Simulation summary

Compound	System	Theory	Remark	Result
F-terminated amorphous Al2O3 (7.2 F nm⁻²)	C atom (bonded to H, O and 2 C) of intact adsorbed AlMe2(OiPr), surface concentration Γ = 0.90 nm⁻²	HSE06 ΔSCF on r2SCAN+rVV10 geometries	not checked against measurements; one small patch, and a learned potential made the glass; the surface is metastable, as it has a lower form; a bond of the surface opens	C 1s core-level shift with respect to C bound to H, O and 2 C in gas-phase dimethylaluminum isopropoxide 0.89 eV
α-cristobalite SiO2(101) with 4.9 single silanols per nm²	C atom (in C6H15O6Si; bonded to H, 2 O and C) of the adsorbed product of the step O-Si(OEt)3* + O3 → O-Si(OEt)2(OCHMe-OOOH)* (earlier: Si(OEt)4 binds at O-H and loses OEt as EtOH), coverage 0.61 per nm²	PBEsol ΔSCF on r2SCAN+rVV10 geometries	not checked against measurements; the product may have lower forms	C 1s core-level shift (CLS) vs. gas-phase TEOS C bonded to 2 H, O and C 2.04 eV
amorphous HfO2 with 6.7 OH groups/nm²	C atom (bonded to 3 H and C; one of 3 alike) of intact adsorbed tBuOH, surface concentration Γ = 0.84 nm⁻²	r2SCAN ΔSCF on r2SCAN+rVV10 geometries	not checked against measurements; one small patch, and a learned potential made the glass	core-level C 1s binding-energy shift (relative to C bonded to 3 H and C in gaseous tBuOH) -0.72 eV; initial-state part of the C 1s shift (relative to C bonded to 3 H and C in gaseous tBuOH) 0.53 eV; final-state (screening) part of the C 1s shift (relative to C bonded to 3 H and C in gaseous tBuOH) -1.25 eV
bare TiO2 rutile (110) surface	C atom (in C5HF6O2; bonded to H and 2 C) of reacted hexafluoroacetylacetone (enol) (split into C5HF6O2 (on Ti) and H (on O)), surface concentration Γ = 0.87 nm⁻²	PBEsol ΔSCF on r2SCAN+rVV10 geometries	not checked against measurements; other products may be lower	C 1s binding energy minus that of C attached to H and 2 C in gas-phase hexafluoroacetylacetone -1.36 eV